{"compound": "InBi", "space_group": "F-43m", "method": "vdW-DF2", "ΔH_f [eV atom⁻¹]": -0.03}
{"compound": "CoPd", "space_group": "Fd-3m", "method": "DFT-PBEsol", "remark": "doubtful: it includes the strain energy of another functional's geometry", "ΔH_f [eV atom⁻¹]": 0.13}
{"compound": "PbZrO₃", "space_group": "Amm2", "method": "r2SCAN+rVV10", "remark": "doubtful: it includes the strain energy of another functional's geometry", "ΔH_f [eV atom⁻¹]": -2.82}
{"compound": "Co2Ni2PbGe", "space_group": "P3m1", "method": "DFT (LDA)", "ΔH_f [eV atom⁻¹]": 0.12}
{"compound": "ordered ZnSnS₁.₅Se₀.₅", "space_group": "Pm", "method": "rev-vdW-DF2", "remark": "doubtful: it includes the strain energy of another functional's geometry", "ΔH_f [eV atom⁻¹]": -0.52}
{"compound": "InSnBr₃", "space_group": "Pnma", "method": "DFT-PBE", "remark": "doubtful: it includes the strain energy of another functional's geometry", "ΔH_f [eV atom⁻¹]": -0.80}
{"compound": "ordered HgS₀.₈Se₀.₂", "space_group": "R3m", "method": "PET-MAD-S 1.6 (machine-learned potential)", "ΔH_f [eV atom⁻¹]": -0.23}
{"compound": "VTiGe₂Si₂", "space_group": "F222", "method": "PET-OMat-S (machine-learned potential)", "ΔH_f [eV atom⁻¹]": -0.37}
{"compound": "LiMg₆CrO₈", "space_group": "P4/mmm", "method": "DFT-PBE", "ΔH_f [eV atom⁻¹]": -2.52}
{"compound": "AgInTe2", "space_group": "R3m", "method": "DFT-PBE", "ΔH_f [eV atom⁻¹]": -0.24, "experimental value": "AgInTe2 (I-42d): formation enthalpy = -123 kJ/mol"}
{"compound": "PtNiGa₂", "space_group": "P4/mmm", "method": "AM05", "ΔH_f [eV atom⁻¹]": -0.47}
{"compound": "ReRu", "space_group": "P-3m1", "method": "SevenNet-l3i5 (machine-learned potential)", "ΔH_f [eV atom⁻¹]": -0.02}
{"compound": "ordered YSc₀.₅Ga₀.₅N₂", "space_group": "P2/m", "method": "DFT-PBEsol", "ΔH_f [eV atom⁻¹]": -1.40}
{"compound": "SbNbAs2Cl2", "space_group": "P-6m2", "method": "PET-MAD-S 1.6 (machine-learned potential)", "remark": "doubtful: it includes the strain energy of another functional's geometry", "ΔH_f [eV atom⁻¹]": -0.17}
{"compound": "Ag2Cu3InSn2", "space_group": "Pm", "method": "DFT-PBEsol", "remark": "doubtful: it includes the strain energy of another functional's geometry", "ΔH_f [eV atom⁻¹]": 0.10}
{"compound": "Si₆C₅Ge", "space_group": "Cm", "method": "revTPSS", "remark": "doubtful: it includes the strain energy of another functional's geometry", "ΔH_f [eV atom⁻¹]": -0.06}